{"compound": "GaN(0001), with three Cl for every four top Ga atoms", "system": "reaction Ga* + Cl* + CH3SH(g) → Ga(SCH3)* + HCl(g) at a top Ga atom (originally bonded to 3 N and 2 Cl), 1.05 nm² cell", "method": "ωB97M-V//r2SCAN+rVV10", "remark": "not checked against measurements; the polar slab has an unscreened field", "reaction energy of the ligand uptake step [eV]": -0.11}
{"compound": "fluorinated α-Al2O3(0001), with 10.2 F per nm²", "system": "reaction Al* + DME(g) → Al(DME)* (DME = 1,2-dimethoxyethane) at a top Al atom (originally bonded to 3 F and 3 O), in a rebuilt form of the surface, 1.37 nm² cell", "method": "RPBE//r2SCAN+rVV10", "remark": "not checked against measurements; a state may be metastable; the surface has many rebuilt forms, and lower ones may exist", "reaction energy of the ligand uptake step [eV]": -0.64}
{"compound": "(001) surface of SnF₄", "system": "reaction Sn* + THF(g) → Sn(THF)* at a top Sn atom (originally bonded to 6 F), 1.65 nm² cell", "method": "rev-vdW-DF2//r2SCAN+rVV10", "remark": "not checked against measurements", "reaction energy of the ligand uptake step [eV]": -1.48}
{"compound": "fluorine-terminated m-HfO₂(1̄11) with a F surface density of 18.3 nm⁻²", "system": "reaction Hf* + DME(g) → Hf(DME)* (DME = 1,2-dimethoxyethane) at a top Hf atom (originally bonded to 6 F; already out on the surface, 6.3 Å from its lattice site), in a rebuilt form of the surface, 1.31 nm² cell", "method": "RPBE//r2SCAN+rVV10", "remark": "not checked against measurements; includes a rearrangement of the surface; the surface has many rebuilt forms, and lower ones may exist; the surface is metastable, as it has a lower form", "reaction energy of the ligand uptake step [eV]": -0.21}
{"compound": "β-ZrF₄(100) plus one ZrF₄ formula unit", "system": "reaction Zr* + F* + SiBr4(g) → ZrBr* + SiFBr3(g) at the added Zr atom (originally bonded to 6 F), 1.54 nm² cell", "method": "ωB97M-V//r2SCAN+rVV10", "remark": "not checked against measurements", "reaction energy of the ligand uptake step [eV]": -0.23}
{"compound": "pristine CoO(100) surface", "system": "reaction CoCl2(PMe3)* + PMe3(g) → CoCl2(PMe3)2* at a top Co atom (originally bonded to 5 O), 1.42 nm² cell", "method": "r2SCAN+rVV10", "remark": "not checked against measurements; includes a rearrangement of the surface", "reaction energy of the ligand uptake step [eV]": -0.75}
{"compound": "fivefold site of ScF₃(100)", "system": "reaction Sc(tfac)2* + F* + Htfac(g) → Sc(tfac)3* + HF(g) (tfac = trifluoroacetylacetonate) at a top Sc atom (originally bonded to 5 F), 1.62 nm² cell", "method": "r2SCAN+rVV10", "remark": "not checked against measurements; a state may be metastable; crowded by its periodic images; includes a rearrangement of the surface", "reaction energy of the ligand uptake step [eV]": 1.51}
{"compound": "(110) surface of CuBr", "system": "reaction Cu* + CO(g) → Cu(CO)* at a top Cu atom (originally bonded to 3 Br), 1.78 nm² cell", "method": "rev-vdW-DF2//r2SCAN+rVV10", "remark": "not checked against measurements; the whole slab distorted, so it may not be the real surface", "reaction energy of the ligand uptake step [eV]": -0.93}
{"compound": "(101̄4) surface of FeCl₂", "system": "reaction Fe* + NH3(g) → Fe(NH3)* at a top Fe atom (originally bonded to 5 Cl), 1.50 nm² cell", "method": "rev-vdW-DF2//r2SCAN+rVV10", "remark": "not checked against measurements; its electronic state is in doubt", "reaction energy of the ligand uptake step [eV]": -0.95}
{"compound": "amorphous-phase HfOF₂", "system": "reaction HfI3* + F* + SiI4(g) → HfI4* + SiFI3(g) at a top Hf atom (originally bonded to 6 F), 1.39 nm² cell", "method": "ωB97M-V//r2SCAN+rVV10", "remark": "not checked against measurements; a state may be metastable; one site of one small amorphous model", "reaction energy of the ligand uptake step [eV]": 0.18}
{"compound": "α-AlF3(01-12) at its fivefold site", "system": "reaction Al(dmae)2* + F* + Hdmae(g) → Al(dmae)3* + HF(g) (dmae = 2-dimethylaminoethoxide) at a top Al atom (originally bonded to 5 F), 1.92 nm² cell", "method": "rev-vdW-DF2//r2SCAN+rVV10", "remark": "not checked against measurements; a state may be metastable; crowded by its periodic images", "reaction energy of the ligand uptake step [eV]": 0.32}
{"compound": "YF₃(010) with a single YF₃ unit added", "system": "reaction Y* + F* + Hhfac(g) → Y(hfac)* + HF(g) at the added Y atom (originally bonded to 6 F), 1.66 nm² cell", "method": "rev-vdW-DF2//r2SCAN+rVV10", "remark": "not checked against measurements", "reaction energy of the ligand uptake step [eV]": -0.40}
{"compound": "fluorinated rutile SnO₂(110) surface with F coverage of 9.3 nm⁻²", "system": "reaction Sn* + F* + H(Me2amd)(g) → Sn(Me2amd)* + HF(g) (Me2amd = N,N'-dimethylacetamidinate) at a top Sn atom (originally bonded to 5 O and 1 F), 1.29 nm² cell", "method": "RPBE//r2SCAN+rVV10", "remark": "not checked against measurements; sensitive to the slab's thickness", "reaction energy of the ligand uptake step [eV]": 1.05}
{"compound": "(111) surface of CaF₂", "system": "reaction Ca(Me2amd)* + F* + H(Me2amd)(g) → Ca(Me2amd)2* + HF(g) (Me2amd = N,N'-dimethylacetamidinate) at a top Ca atom (originally bonded to 7 F), 1.52 nm² cell", "method": "HSE06-D3(BJ)//r2SCAN+rVV10", "remark": "not checked against measurements; a state may be metastable", "reaction energy of the ligand uptake step [eV]": 1.04}
{"compound": "(100) surface of LiF", "system": "reaction Li* + F* + CH3SH(g) → Li(SCH3)* + HF(g) at a top Li atom (originally bonded to 5 F), 1.18 nm² cell", "method": "ωB97M-V//r2SCAN+rVV10", "remark": "not checked against measurements", "reaction energy of the ligand uptake step [eV]": 1.51}
{"compound": "bare β-Ga2O3(010)", "system": "reaction GaCl3* + en(g) → GaCl3(en)* (en = ethylenediamine) at a top Ga atom (originally bonded to 3 O), 1.37 nm² cell", "method": "r2SCAN+rVV10", "remark": "not checked against measurements; a state may be metastable; the surface is metastable, as it has a lower form", "reaction energy of the ligand uptake step [eV]": -2.04}
{"compound": "fivefold site of FeF₃(011̄2)", "system": "reaction Fe* + F* + HBr(g) → FeBr* + HF(g) at a top Fe atom (originally bonded to 5 F), 1.33 nm² cell", "method": "ωB97M-V//r2SCAN+rVV10", "remark": "not checked against measurements; a state may be metastable", "reaction energy of the ligand uptake step [eV]": -0.23}
{"compound": "CoCl₂(101̄4) with a single CoCl₂ unit added", "system": "reaction Co(acac)* + Cl* + Hacac(g) → Co(acac)2* + HCl(g) at the added Co atom (originally bonded to 4 Cl), 1.49 nm² cell", "method": "RPBE//r2SCAN+rVV10", "remark": "not checked against measurements; its electronic state is in doubt", "reaction energy of the ligand uptake step [eV]": 0.93}